- α-quartz SiO2 (space group P3221), Hf on Si's site next to interstitial H, charge +1: DFT (r2SCAN) (remark: such values missed their lab check) initial-state O 1s binding-energy shift from the perfect crystal (one atom 0.9 Å from the defect's centre) 3.11 eV, initial-state O 1s binding-energy shift from the perfect crystal (one atom 2.1 Å from the defect's centre) 0.89 eV, initial-state O 1s binding-energy shift from the perfect crystal (one atom 2.7 Å from the defect's centre) 0.76 eV, initial-state O 1s binding-energy shift from the perfect crystal (one atom 2.9 Å from the defect's centre) 0.75 eV, initial-state O 1s binding-energy shift from the perfect crystal (one atom 3.0 Å from the defect's centre) 1.29 eV, initial-state O 1s binding-energy shift from the perfect crystal (one atom 3.1 Å from the defect's centre) 1.21 eV
- monoclinic HfO2 (space group P21/c), (Al_Hf–Al_Hf) defect complex, q = -2: DFT (r2SCAN) (remark: such values missed their lab check) initial-state O 1s binding-energy shift from the perfect crystal (one atom 3.0 Å from the defect's centre) -0.63 eV, initial-state O 1s binding-energy shift from the perfect crystal (one atom 3.4 Å from the defect's centre) -1.18 eV, initial-state O 1s binding-energy shift from the perfect crystal (one atom 3.8 Å from the defect's centre, the lower in value of 2 sorts there) -0.70 eV, initial-state O 1s binding-energy shift from the perfect crystal (mean over 2 atoms 3.8 Å from the defect's centre, the higher in value of 2 sorts there) -0.54 eV, initial-state O 1s binding-energy shift from the perfect crystal (one atom 4.4 Å from the defect's centre) -0.95 eV
- ordered Hf0.5Zr0.5O2 (space group Pc), (H_i–Al_Zr) defect complex, ferroelectric orthorhombic phase with alternating (001) planes of Hf and Zr, q = -2: DFT (r2SCAN) (remark: such values missed their lab check) initial-state O 1s binding-energy shift from the perfect crystal (one atom 1.4 Å from the defect's centre) -0.47 eV, initial-state O 1s binding-energy shift from the perfect crystal (one atom 1.7 Å from the defect's centre) -0.29 eV, initial-state O 1s binding-energy shift from the perfect crystal (one atom 2.3 Å from the defect's centre) -0.77 eV, initial-state O 1s binding-energy shift from the perfect crystal (one atom 2.4 Å from the defect's centre) -0.10 eV, initial-state O 1s binding-energy shift from the perfect crystal (one atom 2.6 Å from the defect's centre) -0.37 eV, initial-state O 1s binding-energy shift from the perfect crystal (one atom 3.1 Å from the defect's centre, the lower in value of 2 sorts there) -0.61 eV